[HSE] Cu₂CdSiS₄(103) surface in I4̄2m, Cu termination above S, from the bulk band edges: ionisation energy = 6.0 eV
[HSE] C12H10Dy2O16 in P-1, (1-10) surface, ending in HO over H and H, from the bulk band edges (remark: 4f levels left out): ionisation energy = 8.2 eV
[HSE] FeCrO₃(011̄2) surface in R3̄, 2 O termination above Fe, from the bulk band edges: ionisation energy = 6.5 eV
[r2SCAN+U] La3VO5(OH)3 in P21/m, (001) surface, ending in 2 O over OH3, from the bulk band edges: ionisation energy = 3.6 eV